Simulation summary

| Compound | Case | Method | Remark | Result |
|---|---|---|---|---|
| (111) face of bare silver | ordered monolayer of the phosphonic acid C11H26NO3P (R-PO(OH)2 → RPO3H* + ½ H2, R = 11-aminoundecyl), 2-molecule cell, 3.97 molecules/nm² | rev-vdW-DF2 | - | tail gauche bond count 0 per cell; mean molecule–substrate bond count 3 per molecule; average O–Ag bond length (molecule–surface) 2.38 Å |
| (111) face of bare aluminum | ordered monolayer of the phosphonic acid C12H27O3P (R-PO(OH)2 → RPO3H* + ½ H2, R = dodecyl), 2-molecule cell, 4.15 molecules/nm² | rev-vdW-DF2 | - | tail gauche bond count 0 per cell; mean molecule–substrate bond count 2 per molecule; average O–Al bond length (molecule–surface) 1.94 Å |
| bare W(110) | ordered monolayer of the phosphonic acid C18H39O3P (R-PO(OH)2 → RPO3H* + ½ H2, R = octadecyl), 4.04 molecules per nm², 2 per cell | rev-vdW-DF2 | - | tail gauche bond count 0 per cell; mean molecule–substrate bond count 2.5 per molecule; average O–W bond length (molecule–surface) 2.23 Å |
| clean RuAl(110) | ordered monolayer of the carboxylic acid C9H18O2 (R-COOH → RCOO* + ½ H2, R = octyl), 1-molecule cell, 3.99 molecules/nm² | rev-vdW-DF2 | r2SCAN+rVV10's magnetism here may be an artefact | tail gauche bond count 0 per cell; mean molecule–substrate bond count 2 per molecule; O(molecule)–Al(surface) bond length 1.92 Å; O(molecule)–Ru(surface) bond length 2.13 Å |
| bare wurtzite ZnO(10-10) | ordered monolayer of the sulfonic acid C18H38O3S (R-SO3H → RSO3* + H*, R = octadecyl, H* on a surface anion), 2.98 molecules per nm², 1 per cell | rev-vdW-DF2 | - | tail gauche bond count 0 per cell; mean molecule–substrate bond count 2 per molecule; average O–Zn bond length (molecule–surface) 2.01 Å |
| (111) face of bare gold | ordered monolayer of the amine C10H6F17N (R-NH2 → RNH2*, R = 1H,1H,2H,2H-perfluorodecyl), 1-molecule cell, 2.75 molecules/nm² | rev-vdW-DF2 | without the herringbone reconstruction | tail gauche bond count 0 per cell; mean molecule–substrate bond count 1 per molecule; N(molecule)–Au(surface) bond length 2.43 Å |
| (110) face of bare tantalum | ordered monolayer of the alcohol C10H5F17O (R-OH → RO* + ½ H2, R = 1H,1H,2H,2H-perfluorodecyl), 2-molecule cell, 3.72 molecules/nm² | rev-vdW-DF2 | - | tail gauche bond count 0 per cell; mean molecule–substrate bond count 3 per molecule; average O–Ta bond length (molecule–surface) 2.23 Å |
| clean RuO2(110) | ordered monolayer of the phosphonic acid C18H39O3P (R-PO(OH)2 → RPO3H* + H*, R = octadecyl, H* on a surface anion), 2-molecule cell, 5.1 molecules/nm² | rev-vdW-DF2 | r2SCAN+rVV10's magnetism here may be an artefact; not every molecule is bonded to the surface; protons moved, so the layer isn't quite the equation's product; without spin, though the layer may be magnetic | tail gauche bond count 0 per cell; mean molecule–substrate bond count 1 per molecule; average O–Ru bond length (molecule–surface) 2.08 Å |
| clean NiAl(110) | ordered monolayer of the phosphonic acid C11H25O4P (R-PO(OH)2 → RPO3H* + ½ H2, R = 11-hydroxyundecyl), 1-molecule cell, 4.33 molecules/nm² | rev-vdW-DF2 | - | tail gauche bond count 0 per cell; mean molecule–substrate bond count 2 per molecule; average O–Al bond length (molecule–surface) 1.90 Å |
| bare WC(0001), ending in W | ordered monolayer of the thiol C18H38S (R-SH → RS* + ½ H2, R = octadecyl), 1-molecule cell, 4.55 molecules/nm² | rev-vdW-DF2 | - | tail gauche bond count 0 per cell; mean molecule–substrate bond count 3 per molecule; average S–W bond length (molecule–surface) 2.50 Å |
| clean AlN(10-10) | ordered monolayer of the carboxylic acid C13H26O2 (R-COOH → RCOO* + H*, R = dodecyl, H* on a surface anion), 2-molecule cell, 4.32 molecules/nm² | rev-vdW-DF2 | - | tail gauche bond count 0 per cell; mean molecule–substrate bond count 1.5 per molecule; average O–Al bond length (molecule–surface) 1.84 Å |
| (0001) face of bare ruthenium | ordered monolayer of the carboxylic acid C7H5F9O2 (R-COOH → RCOO* + ½ H2, R = 1H,1H,2H,2H-perfluorohexyl), 1-molecule cell, 2.27 molecules/nm² | rev-vdW-DF2 | - | tail gauche bond count 0 per cell; mean molecule–substrate bond count 2 per molecule; average O–Ru bond length (molecule–surface) 2.09 Å |
| clean TiN(100) | ordered monolayer of the alkyne C12H5F17 (R-C≡CH → RCC* + ½ H2, R = 1H,1H,2H,2H-perfluorodecyl), 2-molecule cell, 3.2 molecules/nm² | rev-vdW-DF2 | - | tail gauche bond count 0 per cell; mean molecule–substrate bond count 1 per molecule; average C–Ti bond length (molecule–surface) 2.09 Å |